{"formula": "amorphous-phase Al₃O₃N", "case": "one N2 molecule, at one cell's bottleneck, in a ring of 5 Al, 1 N and 4 O atoms, centred 1.27 Å from the nearest atom of the undisturbed glass, closest contact N to Al 2.04 Å, at the transition state", "xc": "r2SCAN+rVV10", "remark": "a learned potential made the glass; bonds of the glass change; for the intact gas, which may also react with the glass; the gas is partly an ion, which semilocal DFT favours; one of the path's saddles is unconfirmed, so the barrier may be too low; a lower path may be missing", "rigid-host harmonic ω_max of the guest [cm-1]": 2190, "2nd highest harmonic frequency of the guest (host atoms fixed) [cm-1]": 500, "guest harm. vib. freq. (3rd highest, glass fixed) [cm-1]": 420, "4th highest guest harmonic frequency in the frozen-host approximation [cm-1]": 370, "5th highest guest harmonic frequency in the frozen-host approximation [cm-1]": 320}
{"formula": "Si₃₀B₈O₇₂ glass (a borosilicate with cation ratio B:Si = 4:15)", "case": "one CO2 molecule, at one cell's bottleneck, in a ring of 7 Si, 3 B and 10 O atoms, centred 2.44 Å from the nearest atom of the undisturbed glass, closest contact C to O 2.69 Å, at the transition state", "xc": "r2SCAN+rVV10", "remark": "the glass is a bond-switching model", "rigid-host harmonic ω_max of the guest [cm-1]": 2410, "2nd highest harmonic frequency of the guest (host atoms fixed) [cm-1]": 1350, "guest harm. vib. freq. (3rd highest, glass fixed) [cm-1]": 640, "4th highest guest harmonic frequency in the frozen-host approximation [cm-1]": 630, "5th highest guest harmonic frequency in the frozen-host approximation [cm-1]": 230, "6th highest guest harmonic frequency in the frozen-host approximation [cm-1]": 140}
{"formula": "amorphous-phase GeO₂", "case": "one H2 molecule, solute at rest in its lowest-energy site in one amorphous cell, centred 2.89 Å from the nearest atom of the solute-free host, minimum solute–host separation r(H–O) = 2.75 Å", "xc": "r2SCAN+rVV10", "remark": "a learned potential made the glass", "rigid-host harmonic ω_max of the guest [cm-1]": 4330, "2nd highest harmonic frequency of the guest (host atoms fixed) [cm-1]": 370, "guest harm. vib. freq. (3rd highest, glass fixed) [cm-1]": 320, "4th highest guest harmonic frequency in the frozen-host approximation [cm-1]": 280, "5th highest guest harmonic frequency in the frozen-host approximation [cm-1]": 210, "6th highest guest harmonic frequency in the frozen-host approximation [cm-1]": 140}
{"formula": "amorphous MgAl2O4", "case": "one H2O molecule, at one cell's bottleneck, centred 1.65 Å from the nearest atom of the undisturbed glass, closest contact H to O 1.27 Å, at the transition state", "xc": "r2SCAN+rVV10", "remark": "a learned potential made the glass; bonds of the glass change; for the intact gas, which may also react with the glass; the gas reacts beyond the saddle", "7th highest guest harmonic frequency in the frozen-host approximation [cm-1]": 620, "8th highest guest harmonic frequency in the frozen-host approximation [cm-1]": 420}
{"formula": "amorphous-phase Y₂O₃", "case": "one Ar atom, solute at rest in its lowest-energy site in one amorphous cell, centred 2.14 Å from the nearest atom of the solute-free host, minimum solute–host separation r(Ar–Y) = 2.73 Å", "xc": "r2SCAN+rVV10", "remark": "a learned potential made the glass; bonds of the glass change", "rigid-host harmonic ω_max of the guest [cm-1]": 220, "2nd highest harmonic frequency of the guest (host atoms fixed) [cm-1]": 160, "guest harm. vib. freq. (3rd highest, glass fixed) [cm-1]": 130}
{"formula": "amorphous-phase MgSiO₃", "case": "one H2O molecule, at one cell's bottleneck, in a ring of 2 Mg, 5 Si and 7 O atoms, centred 1.65 Å from the nearest atom of the undisturbed glass, closest contact H to O 1.65 Å, at the transition state", "xc": "r2SCAN+rVV10", "remark": "a learned potential made the glass; for the intact gas, which may also react with the glass; a lower path may be missing", "rigid-host harmonic ω_max of the guest [cm-1]": 3480, "2nd highest harmonic frequency of the guest (host atoms fixed) [cm-1]": 2970, "guest harm. vib. freq. (3rd highest, glass fixed) [cm-1]": 1670, "4th highest guest harmonic frequency in the frozen-host approximation [cm-1]": 960, "5th highest guest harmonic frequency in the frozen-host approximation [cm-1]": 890, "6th highest guest harmonic frequency in the frozen-host approximation [cm-1]": 740}